Calculated properties

reaction AlH3(N(CH3)3)* → AlH3* + N(CH3)3* on Al/Cu-terminated θ-CuAl2(101) by r2SCAN+rVV10//rev-vdW-DF2 (remark: this method puts whole depositions too far uphill; a bond is so stretched that an adsorbate may be little more than its pieces) => reaction energy E_rxn, non-interacting separate adsorbates -0.08 eV
the reaction Ru(PhEt)(chd)* → Ru(chd)* + PhEt* on Ru(0001) precovered with 7.5 O per nm², 1.59 nm² cell, PhEt: ethylbenzene, chd: 1,3-cyclohexadiene by harmonic transition-state theory on RPBE//rev-vdW-DF2 (remark: may be too fast, as any rise to the separated fragments isn't counted; the reactant is unbound in this method, so this means little) => log10 k_fwd (s⁻¹) at 200 °C 9.5, log10 k_fwd (s⁻¹) at 300 °C 10.4, log10 k_fwd (s⁻¹) at 400 °C 11.0
diamond cubic Si in Fd3̄m, complex formed by a substitutional Zn impurity and a substitutional Te impurity (ZnSi–TeSi), charge +1, spin 1/2, about Cs symmetry, nucleus: Si with 4 Si at 2.35 to 2.36 Å, 3.79 Å from the atom with the most spin, mean of 2 alike by r2SCAN on HSE06 geometries (remark: probably depends on the cell's size; the isotropic part lacks core polarization) => A_iso(²⁹Si) -6.90 MHz, anisotropic part b of the silicon-29 hyperfine interaction (where A∥ = a + 2b) -2.81 MHz
HfO2 in Pca21, Si on Hf's site next to Ta on Hf's site, charge -1, C1 symmetry, atom: the defect's Si, with 3 O as neighbours by PBEsol at r2SCAN's lattice => highest single-atom vibrational wavenumber with all other atoms frozen 407 cm^-1
bare Al(111), ordered monolayer of the phosphonic acid C11H25O3P (R-PO(OH)2 → RPO3H* + ½ H2, R = undecyl), 4.84 molecules per nm², 1 per cell by optB88-vdW on rev-vdW-DF2 geometries (remark: this kind of calculation missed its lab check; such changes were mostly too negative; noisy by about 0.05 eV; a thicker slab binds a little more weakly) => change in work function after coating (Δφ) -2.00 eV
loss of one H atom from adsorbed CH₃N to the Pt(111) surface, leaving CH₂N* and H* by RPBE//rev-vdW-DF2 => activation energy (E_a) relative to the adsorbed reactant state 1.37 eV
h-BN in P6₃/mmc, complex formed by substitutional Al on the B site and substitutional Al on the B site (AlB–AlB), at the measured lattice, charge +1, spin 1/2, about C2 symmetry, nucleus: B with 3 N at 1.42 to 1.47 Å, 2.88 Å from the atom with the most spin, mean of 2 alike by HSE06 => ¹¹B quadrupolar coupling constant C_Q 3.77 MHz, asymmetry parameter η 0.12, spin density integrated over the atom's Voronoi cell 0.001 electrons, s contribution to the site's PAW-sphere spin magnetisation -0.001 electrons
a-GeSe, reaction Ge-Ge + NH3 → Ge-NH2 + H-Ge of one molecule with one Ge-Ge bond, at one 2.5 Å bond picked for a low transition state and for a low product, with the attacked Ge bonded to 3 Se and 1 Ge, and the leaving Ge to 4 Ge at angles of 82°, 107° and 112° to the bond by transition-state theory on r2SCAN+rVV10 (remark: not checked against measurements; a learned potential made the glass; no tunnelling or back reaction) => lg A at 25 °C (prefactor A in s⁻¹, incl. ZPVE contribution) 15.7, log₁₀ k (k in s⁻¹, from the reactant complex, 400 °C) 5.8, log10 of the reaction rate per bond in s⁻¹ at 400 °C, in equilibrium with the gas at 1 bar -2.1, lg A at 400 °C (prefactor A in s⁻¹, incl. ZPVE contribution) 14.1, log₁₀ k (k in s⁻¹, from the reactant complex, 900 °C) 8.9, log10 of the reaction rate per bond in s⁻¹ at 900 °C, in equilibrium with the gas at 1 bar 1.1
elementary step SiHBr* → SiBr* + H* on the Si-terminated (210) surface of HfSi (cell with b < c < a) by r2SCAN+rVV10//rev-vdW-DF2 (remark: not checked against measurements) => reaction energy E_rxn, non-interacting separate adsorbates 0.25 eV
hydroxylated (101) face of α-cristobalite SiO₂ with 4.9 OH nm⁻² present as single silanols, band of the Si-O stretch of OH bonded to Si (mixed with the bend of OH bonded to Si; motion of the slab's own bonds; the higher in wavenumber of 2 such; one mode per cell) at the reacting site before the step O-HfCl2(OH)* + H2O → O-HfCl(OH)2* + HCl (earlier: HfCl4 binds at O-H and loses Cl as HCl, then H2O replaces the grafted group's Cl with OH, releasing HCl), 1.6 nm² cell by r2SCAN+rVV10 (remark: such values missed their lab check in r2SCAN+rVV10) => harmonic vibrational frequency 997 cm^-1, harmonic frequency ω of the deuterated analog (D for H) 955 cm^-1
reaction Rh(EtCp)* → Rh(cyclo[C(CHCH3)CHCHCHCH])* + H* on Rh(100) by harmonic transition-state theory on r2SCAN+rVV10//rev-vdW-DF2 (remark: the same calculation in rev-vdW-DF2 missed its lab check on barriers; an adsorbate's ring lies on the surface, and has nearly left its metal) => log10(k_rev/s⁻¹) at 300 °C, per site at unit coverages -1.1
α-Al₂O₃, substitutional Nb on the Al site (NbAl), charge -1, spin 3/2, about C3 symmetry, nucleus: Al with 6 O at 1.87 to 1.98 Å, 2.68 Å from the atom with the most spin by HSE06 (remark: the isotropic part lacks core polarization) => ²⁷Al isotropic hyperfine coupling constant -3.48 MHz, ²⁷Al anisotropic hyperfine constant b (A∥ = a + 2b) 1.03 MHz